Computed values

Task: estimate the HSE06 hybrid DFT result for Fe7Ni2 [P-3m1].
Answer: near-Fermi-level density of states (DOS, window half-width ≈ 0.2 eV) 0.293 states/eV per atom, degree of spin polarisation around EF -16.92 % and maximum site-projected spin moment 3.238 μB

Task: estimate the DFT (PBEsol) result for Ba2MnIn2O6 [R-3m].
Answer: volume 16 A^3/atom

Task: estimate the DFT (PBEsol) result for LaYAl2 [Fm-3m].
Answer: E_form -0.4 eV per atom

Q: What does HSE06 hybrid DFT give for Pt2AgAuGa4 [Pm] (+2% equibiaxial strain in (010)) (remark: doubtful)?
A: The strain energy Es is 4.739 meV/atom.

Task: estimate the AK13 result for NaCu2InTiSe4 [P-42m].
Answer: hole conductivity effective mass (directional harmonic mean) 0.985 m_0

Q: What does r2SCAN+D3(BJ) give for C4H6N4O4 [R-3] (remark: without LO-TO splitting)?
A: The highest optical phonon frequency at Γ is 3532 cm⁻¹.

Q: What does BEEF-vdW give for MoSnS2Te2 [P-3m1]?
A: The volume is 25 A^3/atom.

Task: estimate the r2SCAN meta-GGA result for Ti8MnWCo2 [C2/m] (+3% [100]/[010] shear strain).
Answer: average nearest-neighbor distance ⟨dNN⟩ 2.570 Å, shortest center-to-vertex distance in the Mn coordination polyhedron 2.542 Å and maximum first-shell bond length around manganese 2.586 Å

Q: What does r2SCAN+rVV10 give for TaCo5Zn4 [P4/mmm] (same cell size and shape as TaPd5Zn4)?
A: The magnetic moment is 0.7 μB/atom.

Task: estimate the DFT (PBEsol) result for CoPd5 [R32] (-1% equibiaxial strain in (0001)).
Answer: strain component in the direction normal to (0001) 0.866 %

Q: What does DFT (PBEsol) give for Ti3Te4 [R-3] (+2% biaxial strain in the (0001) plane)?
A: The strain energy Es is 1.686 meV/atom and the half-trace of the in-plane stress tensor (compression negative) is 0.528 GPa.

Task: estimate the r2SCAN meta-GGA result for W2Si3C5 [Imm2] (+1.5% uniaxial strain along [010]).
Answer: a 3.163 Å, unit-cell edge length b 15.72 Å, lattice constant c 4.664 Å, mass density 7.332 g/cm3, average nearest-neighbor distance ⟨dNN⟩ 1.927 Å and shortest center-to-vertex distance in the C coordination polyhedron 1.902 Å

Task: estimate the revTPSS result for Y2IrCo [P4/mmm].
Answer: near-Fermi-level density of states (DOS, window half-width ≈ 0.2 eV) 0.406 states/eV per atom, mean Fermi velocity ⟨vF⟩ 5.938 10⁵ m/s, degree of spin polarisation around EF 10.01 % and maximum site-projected spin moment 1.042 μB

Q: What does r2SCAN meta-GGA give for ZrPo [P6_3/mmc] (uniaxial [1-100] strain of +1%)?
A: The lowest ω_opt(Γ) (< 0 if imaginary) is 92.13 cm⁻¹.

Task: estimate the DFT (PBEsol) result for MnPt4CoNi3 [Imm2] (+1% equibiaxial strain in (001)).
Answer: maximum first-shell bond length around nickel 2.764 Å and strain component in the direction normal to (001) -0.811 %

Task: estimate the DFT (PBEsol) result for NbV5 [Cmmm].
Answer: calculated VBM–CBM gap 0.0 eV

Task: estimate the r2SCAN meta-GGA result for UCuSn [P6_3/mmc] (+3% biaxial strain in (0001), no Poisson relaxation).
Answer: magnetic moment 1.0 μB/atom

Task: estimate the HSE03 result for KCu4S3 [P4/mmm].
Answer: near-Fermi-level density of states (DOS, window half-width ≈ 0.2 eV) 0.398 states/eV per atom

Q: What does SCAN give for Ca3Au2AgTl3 [P-62m]?
A: The calculated VBM–CBM gap is 0.0 eV.

Q: What does CAM-B3LYP give for In3AlAs2Sb2 [P-4m2]?
A: The calculated VBM–CBM gap is 2.9 eV.

Q: What does DFT (PBEsol) give for Nb7Cu [I4/mmm] (+1.8% [001]/[100] shear strain)?
A: The near-Fermi-level density of states (DOS, window half-width ≈ 0.2 eV) is 1.028 states/eV per atom, the strain energy Es is 0.837 meV/atom and the shearing stress is 0.873 GPa.

Q: What does SevenNet-0 (machine-learned potential) give for IrSbP [P21/c] (-0.8% biaxial strain in the (001) plane)?
A: The strain energy Es is 1.141 meV/atom and the half-trace of the in-plane stress tensor (compression negative) is -1.170 GPa.

Task: estimate the HSE06@PBE result for GeSiO4 [C222_1].
Answer: calculated Eg (direct) 6.318 eV

Q: What does HSE06+D3 give for TiPt2S2Se4 [Cm]?
A: The volume is 21 A^3/atom.

Task: estimate the DD-r2SCANH result for Sr2AgO2I [R-3m].
Answer: calculated Eg (direct) 4.714 eV and median energy of optical transitions 8.873 eV

Q: What does HSE06 hybrid DFT give for HfSi3C4 [P-43m] (Imm2 ordering, 50% unlike pairs)?
A: The calculated VBM–CBM gap is 2.3 eV.

Q: What does DFT (PBEsol) give for MgLa2SiO6 [R-3] (-3.6% biaxial strain in (0001), no Poisson relaxation)?
A: The strain energy Es is 42.35 meV/atom and the half-trace of the in-plane stress tensor (compression negative) is -18.28 GPa.

Q: What does DFT (PBEsol) give for BaHSeI [P63mc]?
A: The hole conductivity effective mass (directional harmonic mean) is 1.751 m_0, the Voigt–Reuss–Hill shear modulus is 4.44 GPa, the VRH Young's modulus is 12.28 GPa, the elastic stiffness coefficient c11 is 24.30 GPa and the elastic stiffness coefficient c12 is 20.68 GPa.

Q: What does MACE-MPA-0+D3(BJ) (machine-learned potential) give for LaFCl2 [R3m] (2 GPa)?
A: The volume is 22 A^3/atom.

Task: estimate the DFT (PBEsol) result for LaAlTiO5 [C2/c] (remark: doubtful).
Answer: electron effective mass m* 3.00 m_0

Task: estimate the AM05 result for Cd3HgS4 [Amm2] (+1.5% equibiaxial strain in (010)).
Answer: volume 27 A^3/atom

Task: estimate the PBEsol+SOC result for TaPt3 [Fm-3m].
Answer: near-Fermi-level density of states (DOS, window half-width ≈ 0.2 eV) 0.693 states/eV per atom and mean Fermi velocity ⟨vF⟩ 4.217 10⁵ m/s